Simulation summary

Formula  Space group  Theory  Remark  Result  measured
MnSeO4  Pmn21  HSE06  -  calculated VBM–CBM gap 4.05 eV  -
C16H18N2O  P-1  r2SCAN+rVV10  -  calculated VBM–CBM gap 2.96 eV  -
Y2Rh3Al9  Cmcm  r2SCAN  -  formation energy -0.89 eV per atom  -
V3W4Mo  P4/mmm  r2SCAN  metallic, and in good metals electrons carry most of the heat  B/G ratio 2.93; longitudinal sound velocity 5.33 km/s; transverse wave speed c_T 2.58 km/s; Debye-averaged speed of sound 2.90 km/s; T_D 352 K; minimum lattice thermal conductivity 0.97 W/m-K  -
Rb2LaYSe4  P2/m  r2SCAN + SOC  -  r²SCAN bandgap including SOC 2.30 eV  -
Mn  C2/m  r2SCAN  -  ρλ figure of merit along the worst transport axis 39.2 ×10⁻¹⁶ Ω m²  -
rhombohedral Al4C3  -  r2SCAN shifted to the HSE06 gap  -  n_o(589 nm) 2.66; refractive index n_c at 589 nm 2.88  refractive index 2.7 (at 700 nm, in the basal plane, 298 K), refractive index 2.75 (hexagonal, at 589 nm, along c)
Fr2AgBr4  I4/mmm  r2SCAN+rVV10  -  silver 4d density of states at the Fermi energy per eV per silver atom 0.81; bromine 4p density of states at the Fermi energy per eV per bromine atom 0.56  -